{"compound": "gaseous CoCp(C2H4)2⁺", "system": "doublet, cation of: (cyclopentadienyl)bis(ethylene)cobalt", "method": "ωB97X-D3(BJ)", "Hirshfeld spin population on each ethylene ligand": 0.01}